Computed values

Q: What does MS-B86bl give for Ga2Os (space group Fddd, #70)?
A: The computed largest eigenvalue gap in the neighborhood of the Fermi level is 0.711 eV and the computed HOMO-LUMO energy gap ΔE_HL is 0.711 eV.

Q: What does HSE give for CaMnSe3Sr (space group Cmcm, #63) (remark: not the ground state)?
A: The computed largest eigenvalue gap in the neighborhood of the Fermi level is 2.195 eV, the computed HOMO-LUMO energy gap ΔE_HL is 2.195 eV and the largest on-site spin moment is 4.411 μB.

As measured, undoped MgTe (phase not stated) has a band gap of 3.5 eV (approximate).
Q: What does r²SCAN give for a Ge atom occupying a Te lattice site in NiAs-type MgTe (space group P6_3/mmc, #194) (Ge doping level: 2.78%) (remark: doubtful: the cells may be in different spin or electronic states, so their differences needn't come from the stated change)?
A: The computed largest eigenvalue gap in the neighborhood of the Fermi level is 0.444 eV and the computed HOMO-LUMO energy gap ΔE_HL is 0.000 eV.

In experiments on undoped O2Ti (anatase, I41/amd), the band gap is 3.2 eV (bulk value).
Task: estimate the HSE03 result for an Au atom occupying a Ti lattice site in anatase O2Ti (space group I4_1/amd, #141) (site fraction 1/10) (remark: doubtful).
Answer: computed largest eigenvalue gap in the neighborhood of the Fermi level 1.463 eV

Q: What does r²SCAN give for a Rh atom occupying a Si lattice site in C2N4Si (space group Pn-3m, #224) (site fraction 1/8)?
A: The computed largest eigenvalue gap in the neighborhood of the Fermi level is 3.259 eV and the computed HOMO-LUMO energy gap ΔE_HL is 0.000 eV.

Q: What does HSE give for Ag2In2O3S (space group Pm, #6)?
A: The computed largest eigenvalue gap in the neighborhood of the Fermi level is 0.444 eV and the computed HOMO-LUMO energy gap ΔE_HL is 0.444 eV.

Task: estimate the HSE result for a Cl atom occupying an I lattice site in AgI2Rb (space group I-4m2, #119) (site fraction 1/18).
Answer: computed largest eigenvalue gap in the neighborhood of the Fermi level 3.269 eV and computed HOMO-LUMO energy gap ΔE_HL 3.269 eV

Q: What does WC give for cubic CaO3Si perovskite (space group Pm-3m, #221)?
A: The computed largest eigenvalue gap in the neighborhood of the Fermi level is 3.738 eV and the computed HOMO-LUMO energy gap ΔE_HL is 3.738 eV.

Experimentally, undoped HfO2 (phase not stated) has a band gap of 6.0 eV.
Task: estimate the GGA-PBEsol result for a vanadium atom occupying a Hf lattice site in HfO2 (space group P4_2/nmc, #137) (site fraction 1/16) (remark: doubtful).
Answer: computed largest eigenvalue gap in the neighborhood of the Fermi level 2.455 eV

Task: estimate the HSE result for Fe substituting for W in CaWO4 (space group I41/a) (25% Fe) (remark: doubtful: two programs disagree under PBEsol).
Answer: computed largest eigenvalue gap in the neighborhood of the Fermi level 3.486 eV

Task: estimate the r2SCAN+D3(BJ) result for a Si atom occupying a Bi lattice site in Ba2BiLuO6 (space group C2/m, #12) (site fraction 1/4).
Answer: computed largest eigenvalue gap in the neighborhood of the Fermi level 1.962 eV and computed HOMO-LUMO energy gap ΔE_HL 0.084 eV

When undoped O3W (P21/c) is measured, the band gap is 2.68 eV (bulk).
Q: What does BLYP give for a Zn atom occupying a W lattice site in tetragonal O3W (space group P4/ncc, #130) (site fraction 1/8) (remark: doubtful: a missing or small moment may come from starting with too little spin, or none)?
A: The computed largest eigenvalue gap in the neighborhood of the Fermi level is 2.105 eV and the computed HOMO-LUMO energy gap ΔE_HL is 0.000 eV.